First-principles data

- conversion of [HfF₄(H₂O)₄] to [HfF₅(H₂O)₂]⁻ in water by uptake of one F⁻ ion and loss of 2 H₂O: PBE0-D3(BJ)/SMD//B3LYP-D4 with no outer waters (remark: the same calculation in ωB97M-V/SMD missed its lab check; the method's mean absolute error on like measurements is 10.0 log units) log10 of the stability constant at 25 °C 21.0
- complex formation in water (C₂H₃O₂⁻ + [Ce(C₂H₄O₂)(OH)(H₂O)₇]³⁺ ⇌ [Ce(C₂H₃O₂)₂(H₂O)₆]²⁺ + 2 H₂O), ligand, in any protonation state: acetate: LC-ωPBE-D3(BJ)/SMD//B3LYP-D4 with no outer waters (remark: the same calculation in ωB97M-V/SMD missed its lab check; the method's mean absolute error on like measurements is 10.4 log units) log10 of the stability constant at 25 °C 12.9
- [Ce(H₂PO₄)(H₂O)₇]²⁺ + H₂PO₄⁻ = [Ce(H₂PO₄)₂(H₂O)₆]⁺ + H₂O (aqueous), ligand, in any protonation state: phosphate: PBE0-D3(BJ)/SMD//B3LYP-D4 with no outer waters (remark: the same calculation in ωB97M-V/SMD missed its lab check; the method's mean absolute error on like measurements is 10.0 log units) log10 of the stability constant at 25 °C 9.1
- [Ba(H₂O)₉]²⁺ + HO₂⁻ = [Ba(HO₂)(H₂O)₈]⁺ + H₂O (aqueous), ligand, in any protonation state: peroxide: PBE0-D3(BJ)/SMD//B3LYP-D4 with no outer waters (remark: the same calculation in ωB97M-V/SMD missed its lab check; the method's mean absolute error on like measurements is 10.0 log units) log10 of the stability constant at 25 °C 5.7
- reaction [Ni(H₂O)₆]²⁺ + C₆H₁₈N₄ ⇌ [Ni(C₆H₁₈N₄)(H₂O)₂]²⁺ + 4 H₂O in aqueous solution, ligand, in any protonation state: triethylenetetramine: LC-ωPBE-D3(BJ)/SMD//B3LYP-D4 with no outer waters (remark: the same calculation in ωB97M-V/SMD missed its lab check; the method's mean absolute error on like measurements is 10.4 log units) log10 of the stability constant at 25 °C 33.5
- the aqueous equilibrium [Ba(H2O)9]²⁺ + F⁻ ⇌ [BaF(H2O)7]⁺ + 2 H2O: LC-ωPBE-D3(BJ)/SMD//B3LYP-D4 with no outer waters (remark: the same calculation in ωB97M-V/SMD missed its lab check; the method's mean absolute error on like measurements is 10.4 log units) log10 of the stability constant at 25 °C 8.2
- the aqueous equilibrium [Ce(H2O)8]³⁺ + C8H4O4²⁻ ⇌ [Ce(C8H4O4)(H2O)8]⁺, ligand, in any protonation state: phthalate: ωB97M-V/C-PCM//B3LYP-D4 with no outer waters (remark: the same calculation in ωB97M-V/SMD missed its lab check) log10 of the stability constant at 25 °C 25.5
- aqueous equilibrium [Ag(SO₄)(H₂O)₃]⁻ + SO₄²⁻ ⇌ [Ag(SO₄)₂(H₂O)]³⁻ + 2 H₂O, ligand, in any protonation state: sulfate: ωB97M-V/SMD//B3LYP-D4 with 12 explicit outer waters (remark: this method missed its lab check; the method's mean absolute error on like measurements is 2.5 log units) log10 of the stability constant at 25 °C -2.5, standard-state reaction Gibbs free energy (25 °C) 14.4 kJ mol⁻¹
- the aqueous equilibrium [Rh(H2O)6]³⁺ + C3H4N2 ⇌ [Rh(C3H4N2)(H2O)5]³⁺ + H2O, ligand, in any protonation state: imidazole: ωB97M-V/SMD//B3LYP-D4 with 12 explicit outer waters plus a DLPNO-CCSD(T) correction found without them (remark: the same calculation in ωB97M-V/SMD missed its lab check; the method's mean absolute error on like measurements is 2.3 log units) log10 of the stability constant at 25 °C 13.3
- formation of [Bi(C₂H₃N₃)₂(H₂O)₆]³⁺ from [Bi(C₂H₃N₃)(H₂O)₇]³⁺ and C₂H₃N₃ in water with loss of H₂O, ligand, in any protonation state: 1,2,4-triazole: PBE0-D3(BJ)/SMD//B3LYP-D4 with no outer waters (remark: the same calculation in ωB97M-V/SMD missed its lab check; the method's mean absolute error on like measurements is 10.0 log units) log10 of the stability constant at 25 °C 0.5
- [Cr(NO₃)(H₂O)₅]²⁺ + NO₃⁻ = [Cr(NO₃)₂(H₂O)₄]⁺ + H₂O (aqueous), ligand, in any protonation state: nitrate: ωB97M-V/SMD//B3LYP-D4 with no outer waters (remark: this method missed its lab check; the method's mean absolute error on like measurements is 9.3 log units) log10 of the stability constant at 25 °C 3.3, standard-state reaction Gibbs free energy (25 °C) -19.1 kJ mol⁻¹
- the aqueous equilibrium [NiBr(H2O)5]⁺ + Br⁻ ⇌ [NiBr2(H2O)4] + H2O: ωB97M-V/C-PCM//B3LYP-D4 with no outer waters (remark: the same calculation in ωB97M-V/SMD missed its lab check) log10 of the stability constant at 25 °C 2.7
- binding of C₃H₂O₄²⁻ to [Rh(H₂O)₆]³⁺ in water to give [Rh(C₃H₂O₄)(H₂O)₄]⁺ and 2 H₂O, ligand, in any protonation state: malonate: PBE0-D3(BJ)/SMD//B3LYP-D4 with no outer waters (remark: the same calculation in ωB97M-V/SMD missed its lab check; the method's mean absolute error on like measurements is 10.0 log units) log10 of the stability constant at 25 °C 29.5
- aqueous equilibrium [Hg(C2H5NO2)(OH)]⁺ + C2H4NO2⁻ + H2O ⇌ [Hg(C2H4NO2)2(H2O)2], ligand, in any protonation state: glycinate: PBE0-D3(BJ)/SMD//B3LYP-D4 with no outer waters (remark: the same calculation in ωB97M-V/SMD missed its lab check; the method's mean absolute error on like measurements is 10.0 log units) log10 of the stability constant at 25 °C 10.5
- aqueous equilibrium [Fe(C₃H₂O₄)₂(H₂O)₂]⁻ + C₃H₂O₄²⁻ ⇌ [Fe(C₃H₂O₄)₃]³⁻ + 2 H₂O, ligand, in any protonation state: malonate: ωB97M-V/SMD//B3LYP-D4 with no outer waters (remark: this method missed its lab check; the method's mean absolute error on like measurements is 9.3 log units) log10 of the stability constant at 25 °C 12.9, standard-state reaction Gibbs free energy (25 °C) -73.5 kJ mol⁻¹
- substitution of C₃H₄N₂ for H₂O in aqueous [Ru(C₃H₄N₂)(H₂O)₅]²⁺ to form [Ru(C₃H₄N₂)₂(H₂O)₄]²⁺, ligand, in any protonation state: pyrazole: ωB97M-V/C-PCM//B3LYP-D4 with no outer waters (remark: the same calculation in ωB97M-V/SMD missed its lab check) log10 of the stability constant at 25 °C 9.0
- binding of C₂O₄²⁻ to [V(H₂O)₆]³⁺ in water to give [V(C₂O₄)(H₂O)₄]⁺ and 2 H₂O, ligand, in any protonation state: oxalate: LC-ωPBE-D3(BJ)/SMD//B3LYP-D4 with no outer waters (remark: the same calculation in ωB97M-V/SMD missed its lab check; the method's mean absolute error on like measurements is 10.4 log units) log10 of the stability constant at 25 °C 24.9
- ligand exchange [Co(H₂O)₆]²⁺ + C₇H₄O₃²⁻ ⇄ [Co(C₇H₄O₃)(H₂O)₄]⁰ + 2 H₂O in aqueous medium, ligand, in any protonation state: salicylate: r2SCAN-D4/SMD//B3LYP-D4 with 12 explicit outer waters (remark: the same calculation in ωB97M-V/SMD missed its lab check; the method's mean absolute error on like measurements is 2.9 log units) log10 of the stability constant at 25 °C 11.4
- formation of [Bi(NH₃)₄(H₂O)₄]³⁺ from [Bi(NH₃)₃(H₂O)₅]³⁺ and NH₃ in water with loss of H₂O: LC-ωPBE-D3(BJ)/SMD//B3LYP-D4 with no outer waters (remark: the same calculation in ωB97M-V/SMD missed its lab check; the method's mean absolute error on like measurements is 10.4 log units) log10 of the stability constant at 25 °C 4.3
- reaction [GeF(H₂O)₂]⁺ + F⁻ ⇌ [GeF₂(H₂O)] + H₂O in aqueous solution: DLPNO-CCSD(T)/CBS//B3LYP-D4 plus ωB97M-V/SMD solvation with no outer waters (remark: the same calculation in ωB97M-V/SMD missed its lab check; the method's mean absolute error on like measurements is 9.5 log units) log10 of the stability constant at 25 °C 25.5
- reaction of [Ce(H₂O)₈]³⁺ with C₅H₈NO₂⁻ in water to give [Ce(C₅H₈NO₂)(H₂O)₇]²⁺ and H₂O, ligand, in any protonation state: L-prolinate: ωB97M-V/C-PCM//B3LYP-D4 with no outer waters (remark: the same calculation in ωB97M-V/SMD missed its lab check) log10 of the stability constant at 25 °C 16.5
- the aqueous equilibrium [Sc(H3SiO4)(H2O)5]²⁺ + H3SiO4⁻ ⇌ [Sc(H3SiO4)2(H2O)4]⁺ + H2O, ligand, in any protonation state: silicate: r2SCAN-D4/SMD//B3LYP-D4 with no outer waters (remark: the same calculation in ωB97M-V/SMD missed its lab check; the method's mean absolute error on like measurements is 10.1 log units) log10 of the stability constant at 25 °C 16.0
- [Cd(H₂O)₇]²⁺(aq) + C₁₀H₁₂N₂O₈⁴⁻(aq) ⇌ [Cd(C₁₀H₁₂N₂O₈)(H₂O)]²⁻(aq) + 6 H₂O, ligand, in any protonation state: ethylenediaminetetraacetate: LC-ωPBE-D3(BJ)/SMD//B3LYP-D4 with no outer waters (remark: the same calculation in ωB97M-V/SMD missed its lab check; the method's mean absolute error on like measurements is 10.4 log units) log10 of the stability constant at 25 °C 45.0